Si(100)-(2×1) with two Cl atoms per dimer, one at each end, surface Si atom (bonded to 3 Si, and to O of the adsorbate; 1.8 Å below the adsorbate-free surface's top heavy atom) beside reacted Ti(OMe)4 (turned into C4H12ClO4Ti (with Cl from the slab, on Si)), coverage 0.85 × 10¹⁴ cm⁻² by r2SCAN ΔSCF on r2SCAN+rVV10 geometries (remark: its lab check passed, but had no case like this; other products may be lower) => EB(Si 2p3/2) (adsorbate-free surface E_vac = 0, calibrated to one experimental line) 105.93 eV, binding energy offset of the silicon 2p3/2 photoemission peak from the substrate's own peak 1.01 eV, Si 2p3/2 initial-state shift vs. the substrate line 0.73 eV, final-state contribution to the Si 2p3/2 core-level shift relative to the substrate peak 0.28 eV
clean (001)-oriented C54 TiSi2 surface, surface Si atom (bonded to 2 Si and 4 Ti, and to Si of the adsorbate; 0.1 Å above the adsorbate-free surface's top heavy atom) beside reacted SiMe3F (split into C3H9Si (on Si and Ti) and F (on Ti)), coverage 0.64 × 10¹⁴ cm⁻² by RPBE ΔSCF on r2SCAN+rVV10 geometries (remark: its lab check passed, but had no case like this; the thin slab distorts; the surface is metastable, as it has a lower form; other products may be lower) => Si 2p3/2 binding energy (referenced to the Fermi level, calibrated to one measured line) 99.17 eV, binding energy offset of the silicon 2p3/2 photoemission peak from the substrate's own peak 0.09 eV